Calculated properties

BaLuPd2Ga2 (space group P-3m1) by r2SCAN+SOC -> DOS near EF (about ±0.2 eV) 0.685 states/eV per atom
Ag2ZnPbTe4 (space group I-42m), at 2 GPa by r2SCAN+SOC -> DOS near EF (about ±0.2 eV) 0.226 states/eV per atom
Sr2AgMg (space group Amm2), on the lattice of Sr2AgZn by r2SCAN+D3(BJ) -> DOS near EF (about ±0.2 eV) 0.711 states/eV per atom, avg. Fermi velocity vF 4.195 10⁵ m/s
YIn₂AlN₄ (space group No. 65) by SevenNet-0 (machine-learned potential) -> bulk modulus B 189 GPa
Mg2Pd3Sn (space group P-3m1) by GGA-PBEsol -> E_form -0.7 eV/atom
Ta5Co (space group P2/m) by GGA-PBEsol (remark: doubtful: it relaxed to a cell whose proportions differ from the given one's by over 8%) -> volume 16 A^3/atom
Pb6Bi3IBr2 (space group C2/m) by GGA-PBEsol -> Hill shear modulus 17.11 GPa, Hill Young's modulus EH 44.05 GPa, Poisson's ratio from the Hill-averaged bulk and shear moduli 0.287, longitudinal sound speed in the polycrystalline material 2.562 km s⁻¹, shear sound speed (polycrystalline) 1.401 km s⁻¹, Debye temperature (elastic) 143.2 K
Hf₂V₃Pt (space group No. 166), +1.5% strain along [0001], no Poisson relaxation by DFT-LDA -> DOS near EF (about ±0.2 eV) 0.838 states/eV per atom
ScHf₃Zr₂ (space group No. 189) by PBEsol+SOC -> DOS near EF (about ±0.2 eV) 0.695 states/eV per atom
Cs₂AcLaSeS₃ (space group No. 6) by SCAN+rVV10 -> theoretical band gap Eg 2.7 eV
Y₃PtGa₃Si₂ (space group No. 189) by r²SCAN -> DOS near EF (about ±0.2 eV) 0.409 states/eV per atom
NiW₃B₄ (space group No. 8) by r2SCAN+rVV10 -> E_form -0.3 eV/atom
CdAlSiN₃ (space group No. 4) by HSE -> theoretical band gap Eg 3.3 eV
YAgO2 (space group P63/mmc), at 8 GPa by SOGGA11-X -> theoretical smallest direct gap 6.389 eV
KIrS₂ (space group No. 156) by PET-OMat-S (machine-learned potential) (remark: doubtful: the cell is unstable against strain in DFT) -> elastic stiffness c11 130.9 GPa, elastic stiffness c12 41.90 GPa, elastic stiffness c13 33.82 GPa, elastic stiffness c33 97.83 GPa, elastic stiffness c44 -23.15 GPa
In₂Ga₂AlN₅ (space group No. 160) by PET-MAD-S 1.6 (machine-learned potential) -> volume 13 A^3/atom
In₃Sc₂Os (space group No. 123) by SevenNet-0 (machine-learned potential) (remark: doubtful: the cell is unstable against strain in DFT) -> bulk modulus B 62 GPa
Rb₂HgGeSe₄ (space group No. 121), (100)-plane biaxial strain: -1.5% by r²SCAN -> ΔE vs. the undeformed cell 2.499 meV per atom, average of the two in-plane principal stresses (tension taken as positive) -0.903 GPa
VTa₄NbC₆ (space group No. 164) by r²SCAN -> volume 11 A^3/atom
InGa₃AsSb₃ (space group No. 160), (0001)-plane biaxial strain: -1.5% by r2SCAN+D3(BJ)+SOC -> DOS near EF (about ±0.2 eV) 0.028 states/eV per atom
AgHg₂GaTe₄ (space group No. 121) by SG4 -> volume 32 A^3/atom
CuAgGa₂Se₄ (space group No. 82) by HSE -> volume 24 A^3/atom
CsKH₂ (space group No. 160) by DD-r2SCANH -> theoretical band gap Eg 5.3 eV
MnFe₂Al₃ (space group No. 123), at a pressure of 4 GPa by GGA-PBEsol -> unit cell dimension a 2.829 Å, c-axis lattice parameter 8.688 Å, ρ 5.912 g/cm³, ⟨dNN⟩ 2.446 Å, d_min(Mn–first shell) 2.539 Å, maximum first-shell Mn–neighbour separation r_max 2.929 Å